[DFT (r2SCAN)] BaNb7O9 (P4/mmm, no. 123): average Bader volume per Ba atom = 22.1 Å³, average Bader volume per Nb atom = 13.0 Å³, average Bader volume per O atom = 11.9 Å³
[r2SCAN+rVV10] C8H18N2S (P-1): average Bader volume per C atom = 8.7 Å³, average Bader volume per H atom = 7.0 Å³, average Bader volume per N atom = 15.8 Å³, average Bader volume per S atom = 17.9 Å³
[DFT (r2SCAN)] Sc2NiIr (Fm-3m, no. 225): average Bader volume per Sc atom = 10.1 Å³, average Bader volume per Ni atom = 17.5 Å³, average Bader volume per Ir atom = 27.0 Å³
[DFT (r2SCAN)] orthorhombic samarium barium copper oxide: average Bader volume per Ba atom = 21.9 Å³, average Bader volume per Sm atom = 14.3 Å³, average Bader volume per Cu atom = 10.5 Å³, average Bader volume per O atom = 12.2 Å³
[r2SCAN+U] Na2MnSiO4(CO3) (P21/m): average Bader volume per Na atom = 8.3 Å³, average Bader volume per Mn atom = 6.9 Å³, average Bader volume per Si atom = 2.8 Å³, average Bader volume per C atom = 3.4 Å³, average Bader volume per O atom = 15.9 Å³
[DFT (r2SCAN)] Sc5TaRu6 (Cmmm, no. 65): average Bader volume per Sc atom = 9.9 Å³, average Bader volume per Ta atom = 14.0 Å³, average Bader volume per Ru atom = 21.7 Å³
[r2SCAN+rVV10] CsRbAuAs (P21/m): average Bader volume per Cs atom = 37.1 Å³, average Bader volume per Rb atom = 29.0 Å³, average Bader volume per Au atom = 31.7 Å³, average Bader volume per As atom = 37.0 Å³
[DFT (r2SCAN)] Mn3C (Pnma): average Bader volume per Mn atom = 11.0 Å³, average Bader volume per C atom = 10.0 Å³
[r2SCAN+U] SrNi2V2O8 (I4_1cd, no. 110): average Bader volume per Sr atom = 17.0 Å³, average Bader volume per Ni atom = 8.5 Å³, average Bader volume per V atom = 7.4 Å³, average Bader volume per O atom = 13.2 Å³
[DFT (r2SCAN)] FeRhAs4 (P2/m, no. 10): average Bader volume per Fe atom = 10.9 Å³, average Bader volume per Rh atom = 15.8 Å³, average Bader volume per As atom = 17.8 Å³
[r2SCAN+U+rVV10] NiC4O4·6H2O (P2_1/c, no. 14): average Bader volume per Ni atom = 8.9 Å³, average Bader volume per H atom = 1.6 Å³, average Bader volume per C atom = 8.5 Å³, average Bader volume per O atom = 16.0 Å³
[r2SCAN+rVV10] C2H4N4O (P2_1/c, no. 14): average Bader volume per C atom = 6.5 Å³, average Bader volume per H atom = 4.3 Å³, average Bader volume per O atom = 17.1 Å³, average Bader volume per N atom = 13.8 Å³
[DFT (r2SCAN)] Li3LaP2 (P-3m1, no. 164): average Bader volume per Li atom = 3.6 Å³, average Bader volume per La atom = 22.2 Å³, average Bader volume per P atom = 37.1 Å³
[r2SCAN+rVV10] Ba4NbAs4 (P4_2/nmc, no. 137): average Bader volume per Ba atom = 30.7 Å³, average Bader volume per Nb atom = 16.6 Å³, average Bader volume per As atom = 42.1 Å³
[DFT (r2SCAN)] YMg5Ni (Cmcm, no. 63): average Bader volume per Y atom = 19.2 Å³, average Bader volume per Mg atom = 17.1 Å³, average Bader volume per Ni atom = 44.3 Å³
[DFT (r2SCAN)] ScMg3Zn8 (R3m, no. 160): average Bader volume per Sc atom = 12.6 Å³, average Bader volume per Mg atom = 6.7 Å³, average Bader volume per Zn atom = 20.2 Å³